DFT results

La3Zn11 in No. 71 | r²SCAN | net magnetization 0.0 μB/atom
Sb3AsTe3 in No. 160 | r2SCAN+rVV10 | formation energy from the elements -0.1 eV/atom
CdNi(CN)2 in No. 157 | r²SCAN | cell volume per atom 14 Å^3/atom
Rb2CaMnF6 in No. 225 | r²SCAN | ρ 3.87 g/cm^3 | formation energy with respect to competing phases 1 meV per atom | cohesive energy 4.57 eV/atom
Sr3Bi2 (tristrontium dibismuthide) in No. 167 | r2SCAN+rVV10 | cell volume per atom 46 Å^3/atom
Mn2V4O13 in C2/m | r2SCAN+U+rVV10 | largest atomic magnetic moment 3.19 μ_B | μ_0M_s 0.00 T | lowest energy among non-FM spin configurations, referenced to FM -2 meV per magnetic atom
Ba2YBiO6 in I4/m | r²SCAN | net magnetization 0.0 μB/atom
GeTa2O7 in F222 | GGA-PBE | formation energy from the elements -2.4 eV/atom
AuInS2 in I-42d | r2SCAN+rVV10 | cell volume per atom 24 Å^3/atom
Rb3Co2O5 in No. 40 | r2SCAN+U | ρ 3.80 g/cm^3 | formation energy with respect to competing phases 32 meV per atom
LiBiW2O8 in No. 13 | r2SCANh | net magnetization 0.0 μB/atom
NaCuBe2As2 in No. 164 | HSEsol | formation energy from the elements -0.3 eV/atom
imiterite Ag2HgS2 | HSE06 with spin-orbit coupling | theoretical band gap Eg 1.4 eV
CeBe2C2 in No. 70 | GGA-PBE | shear modulus 82.7 GPa | tensile modulus 212 GPa
GdC6 in No. 191 | r²SCAN | shear modulus 124 GPa | tensile modulus 307 GPa
Bi2InTe3Cl3 in No. 157 | r2SCAN+rVV10 | formation energy from the elements -0.8 eV/atom
NaN3 in C2/m | the RPA on formation and cohesion (on PBE's orbitals) | RPA-calculated E_form 0.04 eV/atom | RPA cohesive energy 3.83 eV/atom [observed: NaN3 (R-3m): formation enthalpy = 5.19 kcal/mol (298 K)]
InAl2P3 in P61 | HSE | theoretical lowest direct bandgap 2.71 eV | ρ 3.29 g/cm^3
β-chromic arsenate | r2SCAN+U (remark: the magnetic order is undecided) | largest atomic magnetic moment 2.41 μ_B | μ_0M_s 0.52 T | lowest energy among non-FM spin configurations, referenced to FM 0.0 meV per magnetic atom
ThCoC2 in No. 38 | r²SCAN | cell volume per atom 13 Å^3/atom
CsTlO in No. 12 | HSE | theoretical lowest direct bandgap 2.63 eV
chalcopyrite CuBSe2 | r²SCAN | cell volume per atom 17 Å^3/atom
K2NiPdF6 in No. 123 | r2SCAN+U | ρ 4.18 g/cm^3 | formation energy with respect to competing phases 5 meV per atom
RbPbCl3 in Amm2 | the learned potential PET-MAD, at its own relaxed structure and not DFT's | volume V after geometry optimisation with a machine-learned force field 30.13 Å^3/atom | formation energy ΔEf with structures relaxed and evaluated by a machine-learned interatomic potential -1.716 eV/atom | ML-potential decomposition energy (negative if stable, all structures relaxed with the same potential) 52 meV per atom